DFT results

crystal	symmetry	system	theory	remark	result
germanium-doped HfO$_{2}$, monoclinic P21/c polymorph, 25% cation-site doping	-	zero stress, one Hf$_{24}$Ge$_{8}$O$_{64}$ special quasirandom structure (SQS)	r²SCAN+rVV10	the monoclinic phase is strongly distorted	Bader charge of Ge (average) 2.53 e; Bader charge of Hf (average) 2.72 e; Bader charge of O (average) -1.34 e
rock-salt magnesium monoxide	-	Cu$_\text{i}$, defects of charge +1, ignoring scattering from mobile carriers	PBEsol (partly with r²SCAN force constants) + T-matrix and Boltzmann transport	the same calculation in r2SCAN missed its lab check on dopants that give free carriers; the defect's scattering is probably a little low; may not be converged in the phonon mesh; rough, as an atom is too loosely held to be harmonic	κ$_{L}$ at 300 K with 1 × 10¹⁷ defects/cm³ 54.2 W/(m K); κ$_{L}$ at 300 K with 1 × 10¹⁸ defects/cm³ 53.6 W/(m K); lattice thermal conductivity (LTC) with 1 × 10^19 defects/cm^3 at T = 300 K 49.5 W/(m K); k$_{ph}$ (300 K, defect conc. 1e20 cm⁻³) 33.0 W/(m K); lattice thermal conductivity κ$_{L}$ (300 K, 1e21 defects/cm³) 11.2 W/(m K)
isolated neutral F–La atom pair	-	best candidate found for the electronic ground state	scalar-relativistic r²SCAN	the basis may hold a barely bound electron too tightly	excitation energy from the lowest to the next electron configuration found at 0.35 Å 0.53 eV
β-carborundum	-	Ti$_\text{Si}$, ground-state structure at each charge state q	r2SCAN	not checked against measurements	relaxation volume in charge state 0 5.3 Å3; biaxial strain coefficient of the formation energy, (001) plane, tensile strain positive, charge state q = 0 -102 meV/%; dE_f/dε (uniaxial stress ∥ [110], tensile ε > 0, q = 0) -54 meV/%
N adsorbed on clean Ru(0001), coverage 4.0 nm⁻²	-	periodic surface cell, 0.76 nm² in area	r²SCAN+rVV10	-	number of broken back bonds per cell 0.0
polar Pca2₁ phase of ZrO$_{2}$ with 6.25 cat.% Sc and compensating vacancies on 1.56% of O sites	-	ε$_{xx}$ = ε$_{yy}$ = +1% referred to the polar phase's (111) plane, this phase's own lowest-energy orientation, one SQS realization, Zr$_{30}$Sc$_{2}$O$_{63}$	r²SCAN+rVV10	-	Bader charge of Sc (average) 2.12 e; Bader charge of Zr (average) 2.69 e; Bader charge of O (average) -1.35 e
lone Sb atom on a substrate-free pristine GaS single layer	-	-	r²SCAN+rVV10	not checked against measurements; assumes that the spin changes freely	through-sheet diffusion barrier from where the atom lands 2.77 eV
clean (0001) surface of the α polymorph of Al$_{2}$O$_{3}$	-	reaction HfCl3* → HfCl2* + Cl* (further dissociation; following HfCl4 → HfCl3* + Cl*; the grafted Hf is bonded to three O of the surface), slab model with a 1.37 nm² lateral cell	transition-state theory on ωB97M-V//r²SCAN+rVV10	not checked against measurements; a lower path may exist	lg(k/s⁻¹), path start → TS, at 100 °C -22.0; lg(k/s⁻¹), path start → TS, at 200 °C -14.7; lg(k/s⁻¹), path start → TS, at 300 °C -9.9; lg(k/s⁻¹), path start → TS, at 400 °C -6.5
otherwise Br-saturated Si(001)(2×1)	-	reaction SiH2Cl2(g) → SiHCl2* + H* (dissociative adsorption) at the two atoms of one dimer (bare Si and bare Si), slab model with a 2.36 nm² lateral cell	transition-state theory on r²SCAN+rVV10	this method missed its lab check on barriers	log10 k (s⁻¹) for barrier crossing from the adsorbed state, 800 °C 10.6; log10 k (s⁻¹) for barrier crossing from the adsorbed state, 1000 °C 10.9
amorphous SiO2 with 4.1 OH per nm²	-	O atom (in C8H11O2Si; bonded to C and Si; accepting an H bond from O) of the adsorbed product of the step O-H* + SiPh(OMe)3 → O-SiPh(OMe)2* + MeOH, coverage 0.69 per nm²	r²SCAN+rVV10	one small patch, and a learned potential made the glass; the surface is metastable, as it has a lower form; the product may have lower forms	O-C bond distance 1.44 Å; O-Si bond distance 1.65 Å; H···A hydrogen-bond length (accepted from O) 1.80 Å; height above the topmost non-hydrogen atom of the adsorbate-free surface 1.0 Å
β-Si$_{3}$N$_{4}$(0001) slab terminated by 6.0 NH$_{2}$ and 6.0 NH per square nanometer of surface	-	Ga atom (in C4H10Ga; bonded to 2 C, and to 2 N of the surface) of the adsorbed product of the step N-H* + GaEt3 → N-GaEt2* + C2H6, θ = 0.67 nm⁻²	r²SCAN on r²SCAN+rVV10 geometries	the product may have lower forms	Bader charge on Ga in the ground state 1.42 e; final-state partial charge on Ga from Bader analysis, including the charge of the core hole 1.68 e; adsorbate's uptake of Bader electrons in response to core ionisation (overstates the charge transfer) 0.34
amorphous W$_{2}$C with one W atom replaced by Mg	-	site average	RPBE on r²SCAN geometries	not checked against measurements; a learned potential made the glass	substitutional defect formation energy (bulk Mg and bulk W reservoirs) 0.29 eV
pristine AlN(10-10)	-	surface Al atom (bonded to H and 3 N; 0.1 Å above the adsorbate-free surface's top heavy atom) beside reacted H2 (split into H (on N) and H (on Al)), θ = 1.08 nm⁻²	r²SCAN ΔSCF on r²SCAN+rVV10 geometries	its lab check passed, but had no case like this; its calibration, in a metal, may not carry over; other products may be lower	E$_{B}$(Al 2p3/2) (adsorbate-free surface E$_{vac}$ = 0, calibrated to one experimental line) 77.24 eV
wolfram	Im-3m	Zn on W's site at the top of the slip by 1/2[11-1] on (112)	RPBE on r²SCAN geometries	not checked against measurements; the reference site may not be converged	ΔE$_{seg}$ (site adjacent to the fault plane, nearest position, negative = segregation favored) -0.824 eV
AlPt	P2$_{1}$3	free-standing 1.03 nm thick (110) film, 18-atomic-layer slab, Al-terminated on both sides, unrelaxed spacing of 0.65 Å to the subsurface Al/Pt layer, T = 300 K, transport along [001]	PBEsol + non-self-consistent spin-orbit coupling on rescaled r²SCAN geometries	not checked against measurements	ballistic conductance per unit width 4.72 G₀/nm; ballistic conductance per unit cross-sectional area 0.354 ×10¹⁵ S/m²; ballistic conductance per unit area relative to bulk 1.79; relative conductivity σ/σ$_{bulk}$ (constant-τ approximation, same τ for both) 1.46
Σ51 (117)[1-10] symmetric tilt grain boundary in CsCl-type NiAl	-	-	r2SCAN	not checked against measurements	work of separation 3.89 J/m^2